## monoclinic Hf4CrNi3As4 [Pm], (10-1) surface
DFT-r2SCAN results
surface formation energy: 1.7 J/m²

## monoclinic Ho2Fe2Ge2N [C2/m]
DFT-r2SCAN results
remark: 4f moments left out
net magnetic moment μ: 0.0 μ_B/atom

## tetragonal Ba2Sr2MnFeTa2O12 [P-4m2]
DFT-r2SCAN results
maximum local magnetic moment: 3.82 μ_B
magnetisation μ_0M: 0.00 T
energy advantage of parallel spin alignment over the best alternative arrangement: -56 meV per magnetic atom

## orthorhombic Ca3As2 [Pnma]
DFT-r2SCAN results
heat of formation: -1.4 eV/atom

## NiCO3·5H2O [P1]
r2SCAN+rVV10 results
B_0: 36 GPa

## trigonal NaMnCuAsTe [P3m1]
DFT-r2SCAN results
maximum local magnetic moment: 3.98 μ_B
magnetisation μ_0M: 0.42 T
abs((N_↑ − N_↓)/(N_↑ + N_↓)) at E_F: 59 %
energy advantage of parallel spin alignment over the best alternative arrangement: 12 meV per magnetic atom

## triclinic InVO3 [P-1]
r2SCAN+U results
remark: the magnetic order is undecided
maximum local magnetic moment: 1.58 μ_B
magnetisation μ_0M: 0.40 T
energy advantage of parallel spin alignment over the best alternative arrangement: 0.0 meV per magnetic atom

## cubic Gd [Fm-3m]
DFT-r2SCAN results
heat of formation: 0.1 eV/atom

## triclinic BaCu3PSe5 [P1]
DFT-r2SCAN results
density: 5.20 g/cm3
signed distance to the hull of all other phases (positive above): 50 meV per atom
cohesive energy per atom: 3.63 eV/atom
electronic DOS g(E_F): 0.27 per eV per atom

## K2CuBeAsTe [Pmmn]
a learned potential, on a structure that the potential relaxed and DFT didn't results
mean atomic volume of the structure optimised with a machine-learned potential and not with DFT: 25.29 Å3/atom
formation energy from a machine-learning potential on its own relaxed structure without DFT relaxation: -0.566 eV/atom
MLIP energy above competing phases (MLIP-relaxed structure, no DFT relaxation): 107 meV per atom

## triclinic Ba3BiSnO4 [P-1]
DFT-r2SCAN results
calculated E_g^dir: 1.19 eV

## TaIrSi [Pnma]
r2SCAN+rVV10 results
density: 15.24 g/cm3
signed distance to the hull of all other phases (positive above): -173 meV per atom
cohesive energy per atom: 7.80 eV/atom
electronic DOS g(E_F): 0.17 per eV per atom